At the r²SCAN+rVV10 level, the (010) facet of SrCuMnTe3 (strontium copper manganese telluride) [P21/m] (8.3 Å film) shows a work function of 4.59 eV.

According to r²SCAN, the (110) intermetallic V4Fe5Al surface [P4/mmm] (8.0 Å film) (remark: doubtful) has a work function of 4.62 eV.

According to r²SCAN+D3(BJ), Ca2In2S5 (calcium indium sulfide) [P-3m1] has a hole mass (harmonic mean over directions) of 0.744 m_e.

At the HSE06 level, the (010) surface of Ba3MgGe2 [Ibam] (7.7 Å film) shows a theoretical smallest direct gap of 0.443 eV.

At the PBEsol level, the (10-10) surface of TiNi2Si6 [P-3m1] (9.6 Å film) shows a density of states within about 0.2 eV of the Fermi level of 0.407 states/eV per atom.

According to HLE16, Cs2TlSb [Imm2] has a hole mass (harmonic mean over directions) of 0.990 m_e.

At the r²SCAN+rVV10 level, a nanosheet of Ta2WMoO11 (tantalum tungsten molybdenum oxide) [R3m] (1 layer) shows a theoretical band gap of 3.35 eV.

According to HSE06, a neutral vacant phosphorus site in AsP3 [R3] (36-atom cell) has a theoretical widest gap near the Fermi level of 0.832 eV, a theoretical gap between filled and empty levels of 0.832 eV, a net spin moment of the cell of 1 μB and a largest spin moment on one atom of 0.317 μB.

At the optB86b-vdW level, Bi2Te2Se [Cm] shows an energy of mixing from Bi2Te3 and Bi2Se3 in the R3m structure of 10.09 meV/atom.

According to AM05, the (100) facet of Ta2WB2 (tantalum tungsten boride) [P4/mbm] (12.1 Å film) has a work function of 3.82 eV.

At the WC level, the (010) surface of Ca2CdSb2 [Pnma] (9.2 Å film) (remark: doubtful: it includes the strain energy of another functional's geometry) shows a surface energy of 0.89 J/m².

At the PBEsol level, In substituting for Zn (site 3 of 3) in Mg3Cd2Zn3O8 [Pm] (1 in 6) shows a theoretical widest gap near the Fermi level of 0.613 eV and a theoretical gap between filled and empty levels of 0.000 eV.

According to r²SCAN+rVV10, a neutral vacant iron site (next to 4 Fe and 4 Mn) in intermetallic MnFe2Al [F-43m] (32-atom cell, from the pure elements) has a defect formation energy of 0.51 eV.

At the HSE06 level, the (010) intermetallic CaNi2In2 surface [C2/m] (7.9 Å film) shows a work function of 3.77 eV.

According to PBEsol, BaUSi2O8 [Cmcm] has a lattice constant a of 5.656 Å, a lattice constant b of 16.44 Å and a lattice constant c of 7.661 Å.

According to PET-OMat-S (machine-learned potential), intermetallic Ca3Mg4 [P63/m] has a volume of 30.3 Å³ per atom.